Computed values

Crystal; Space group; Method; Result
Ir₂Ga; Cmc2₁; DFT-r2SCAN; nearest neighbours (Ir–Ga) 2.51 Å
HfCu₂Al₅; I4/mmm; DFT-r2SCAN; "nearest neighbours (Cu–Al) 2.51 Å; nearest neighbours (Hf–Al) 2.86 Å"
Sc₆Ir₂Ga; Immm; DFT-r2SCAN; "nearest neighbours (Sc–Ir) 2.58 Å; nearest neighbours (Sc–Ga) 2.91 Å"
CrRuIr₄; C2/m; DFT-r2SCAN; "nearest neighbours (Ir–Ir) 2.67 Å; nearest neighbours (Cr–Ru) 2.69 Å; nearest neighbours (Ru–Ir) 2.69 Å"
FeNiPdPt; I4̄m2; DFT-r2SCAN; "nearest neighbours (Fe–Pd) 2.64 Å; nearest neighbours (Fe–Pt) 2.64 Å; nearest neighbours (Ni–Pd) 2.64 Å"
Rb2Y2TeSe3; P3m1; r²SCAN+rVV10; "nearest neighbours (Y–Se) 2.89 Å; nearest neighbours (Y–Te) 3.06 Å; nearest neighbours (Rb–Se) 3.42 Å"
SrCaCdBr₆; P3̄1c; r²SCAN+rVV10; "nearest neighbours (Cd–Br) 2.78 Å; nearest neighbours (Ca–Br) 2.87 Å; nearest neighbours (Sr–Br) 3.05 Å"
Pd₆SiBi₂; Immm; DFT-r2SCAN; "nearest neighbours (Pd–Si) 2.39 Å; nearest neighbours (Pd–Bi) 2.75 Å"
Ba₂NdPaO₆; Fm3̄m; DFT-r2SCAN; "nearest neighbours (Pa–O) 2.17 Å; nearest neighbours (Nd–O) 2.32 Å; nearest neighbours (Ba–O) 3.18 Å"
Sr₄MgV₃O₁₂; I4/mmm; r²SCAN+U; "nearest neighbours (V–O) 1.80 Å; nearest neighbours (Mg–O) 2.04 Å; nearest neighbours (Sr–O) 2.73 Å"
V₂Sb; I4/mmm; DFT-r2SCAN; "nearest neighbours (V–V) 2.64 Å; nearest neighbours (V–Sb) 2.81 Å"
Sc4IrAg3; P4/mmm; DFT-r2SCAN; "nearest neighbours (Sc–Ir) 2.81 Å; nearest neighbours (Sc–Ag) 2.93 Å"
NpV2O6; C2/m; r²SCAN+U; "nearest neighbours (V–O) 1.85 Å; nearest neighbours (Np–O) 2.24 Å"
TlCO3; R-3; DFT-r2SCAN; "nearest neighbours (C–O) 1.29 Å; nearest neighbours (Tl–O) 2.27 Å"
Sc₅CuIn₃; P6₃/mcm; DFT-r2SCAN; "nearest neighbours (Sc–Cu) 2.70 Å; nearest neighbours (Sc–In) 2.98 Å"
Ca₆Cu₁₆N; Im3̄m; DFT-r2SCAN; "nearest neighbours (Ca–N) 2.39 Å; nearest neighbours (Cu–Cu) 2.49 Å"
NdCu₄P₂; Pnnm; DFT-r2SCAN; "nearest neighbours (Cu–P) 2.29 Å; nearest neighbours (Cu–Cu) 2.38 Å; nearest neighbours (Nd–P) 2.92 Å"
Sr₂CaGeO; P4/mmm; DFT-r2SCAN; "nearest neighbours (Ca–O) 2.39 Å; nearest neighbours (Sr–O) 2.51 Å; nearest neighbours (Sr–Ge) 3.47 Å"
Ba₂ZnIn₃; Cm; DFT-r2SCAN; "nearest neighbours (Zn–In) 2.91 Å; nearest neighbours (Ba–In) 3.49 Å"
BaSrZnGe; F4̄3m; DFT-r2SCAN; "nearest neighbours (Ba–Ge) 3.42 Å; nearest neighbours (Sr–Zn) 3.42 Å"
Y₃BSe₆; Cmc2₁; r²SCAN+rVV10; "nearest neighbours (B–Se) 2.08 Å; nearest neighbours (Y–Se) 2.76 Å"
NaHg₂OsO₄; I4̄m2; r²SCAN+rVV10; "nearest neighbours (Os–O) 1.74 Å; nearest neighbours (Na–O) 2.19 Å; nearest neighbours (Hg–O) 3.20 Å"
MgCr₂O₇; P2₁; DFT-r2SCAN; "nearest neighbours (Cr–O) 1.56 Å; nearest neighbours (Mg–O) 2.00 Å"
Ag2Zn2Al3; C2/m; DFT-r2SCAN; "nearest neighbours (Zn–Zn) 2.64 Å; nearest neighbours (Al–Al) 2.66 Å; nearest neighbours (Zn–Al) 2.66 Å; nearest neighbours (Ag–Al) 2.73 Å"